Simulation summary

MnNi3Al4 in P4/mmm, No. 123 by r²SCAN -> wavelength of the dip in reflectivity 510 nm, reflectance at the dip 41 %
ZrNiIn2 in Cmcm by r²SCAN (remark: metallic, and in good metals electrons carry most of the heat) -> K/G 2.50, longitudinal sound velocity vL 4.63 km s⁻¹, transverse elastic wave velocity vt 2.36 km s⁻¹, mean sound velocity vm 2.65 km s⁻¹, ΘD 297 K, minimum lattice thermal conductivity κ_min 0.74 W m-1 K-1
DyFe3(BO3)4 in P3121 by r2SCAN+U -> dysprosium 5d occupation number per atom 1.1, occupied Dy 5d band centre relative to the VBM -3.41 eV, iron 3d occupation number per atom 5.6, occupied Fe 3d band centre relative to the VBM -5.83 eV, boron 2p occupation number per atom 1.0, occupied B 2p band centre relative to the VBM -4.80 eV
CsNp2S5 in Immm, No. 71 by r2SCAN+rVV10 -> Np spin moment magnitude (with SOC) 2.59 μ_B, total spin mag. moment incl. SO coupling 4.77 μB per formula unit
Mn4Co8Al3Ge in R-3m, No. 166 by r²SCAN -> 3d-projected local density of states at the Fermi level per eV per manganese atom 0.49, 3d-projected local density of states at the Fermi level per eV per cobalt atom 0.47, 3p-projected local density of states at the Fermi level per eV per aluminum atom 0.12, 4s-projected local density of states at the Fermi level per eV per germanium atom 0.012, 4p-projected local density of states at the Fermi level per eV per germanium atom 0.14
Ba2TiVO6 in I4/mmm, No. 139 by r2SCAN+U -> electron mass m* in the basal (ab) plane 1.3 m_0, electron effective mass along c 0.62 m_0
CdThF6 in Fm-3m, No. 225 by HSE -> calculated lowest direct bandgap 8.24 eV, calculated fundamental gap including spin–orbit effects 7.22 eV, calculated Eg^dir (with SOC) 8.12 eV
TiO in P1 by r2SCAN+U -> magnetic moment per atom 0.1 μB/atom
Ag4AsSe5 in I4, No. 79 by r²SCAN -> calculated band gap 0.0 eV
Y3Mg2VS8 in R-3m, No. 166 by r²SCAN -> K/G 2.56, longitudinal sound velocity vL 5.74 km s⁻¹, transverse elastic wave velocity vt 2.91 km s⁻¹, mean sound velocity vm 3.26 km s⁻¹, ΘD 339 K, minimum lattice thermal conductivity κ_min 0.79 W m-1 K-1
La3MgCo8 in R3m, No. 160 by r²SCAN -> magnetic moment at the Mg site -0.06 μ_B
CsKOsBr6 in C2 by r2SCAN+rVV10 shifted to the HSE06 gap -> n(589 nm, E ⊥ ab) 2.02, refractive index along the a axis at 589 nm 2.17, RI at 589 nm (along b) 2.25
La4GaTe3 in P2/c, No. 13 by r2SCAN+rVV10 -> calculated fundamental gap including spin–orbit effects 0.00 eV
HfTa2Ga in Cmcm by r²SCAN -> ε2^inter(3 eV) 13, ε2^inter(5 eV) 11
V4Cr2Ga3C3 in C2/c, No. 15 by r²SCAN -> plasma energy 1.41 eV, square root of the mean-square Fermi velocity 1.37 ×10⁵ m/s, product of electrical resistivity ρ and carrier mean free path λ 39.1 ×10⁻¹⁶ Ω m², smallest principal plasma frequency 1.02 eV, max. plasma freq. 1.59 eV, resistivity scaling figure of merit ρλ for the best axis 32.5 ×10⁻¹⁶ Ω m²
Sc2In3UTe6 in C2/m, No. 12 by r2SCAN+rVV10 -> uranium 5f occupation number per atom 3.2, occupied U 5f band center relative to the Fermi level -0.76 eV, tellurium 5s occupation number per atom 1.7, occupied Te 5s band center relative to the Fermi level -11.88 eV, tellurium 5p occupation number per atom 4.5, occupied Te 5p band center relative to the Fermi level -3.46 eV
C3H8Cl5N2NaO2Os in P-1, No. 2 by r2SCAN+rVV10 -> second-order elastic constant C44 7.2 GPa, second-order elastic constant C55 8.7 GPa, second-order elastic constant C66 4.7 GPa, second-order elastic constant C14 -2.0 GPa, second-order elastic constant C15 2.8 GPa, second-order elastic constant C16 -1.0 GPa
Cs2TlIn3I6 in C2/m by r2SCAN+rVV10 -> average Bader volume of Cs 38.9 Å³, average Bader volume of Tl 34.9 Å³, average Bader volume of In 33.4 Å³, average Bader volume of I 52.8 Å³
BaMg2In3 in Cmcm, No. 63 by r²SCAN -> ε2^inter(0.5 eV) 60, ε2^inter(0.75 eV) 41, ε2^inter(1 eV) 29, ε2^inter(1.25 eV) 34, ε2^inter(1.5 eV) 37, ε2^inter(2 eV) 26
Fe2Ni5Al in I4/mmm by r²SCAN -> R(450 nm) 61 %, R(550 nm) 63 %, R(633 nm) 62 %, R(650 nm) 62 %
Y3Mg3Ir2Cu in P-62m, No. 189 by r²SCAN -> yttrium 4d occupation number per atom 2.2, occupied Y 4d band center relative to the Fermi level -2.39 eV, iridium 5d occupation number per atom 8.4, occupied Ir 5d band center relative to the Fermi level -2.45 eV, copper 3d occupation number per atom 9.8, occupied Cu 3d band center relative to the Fermi level -3.33 eV
Gd4B3C4 in P2/m, No. 10 by r²SCAN -> 5d-projected local density of states at the Fermi level per eV per gadolinium atom 0.21, 4f-projected local density of states at the Fermi level per eV per gadolinium atom 0.019, 2p-projected local density of states at the Fermi level per eV per boron atom 0.11, 2p-projected local density of states at the Fermi level per eV per carbon atom 0.11
Ca5Au6Si4 in Cm by r²SCAN -> average Bader volume of Ca 13.2 Å³, average Bader volume of Au 27.3 Å³, average Bader volume of Si 19.5 Å³
NiPd3 in I4/mmm, No. 139 by r²SCAN -> magnetic moment per atom 0.5 μB/atom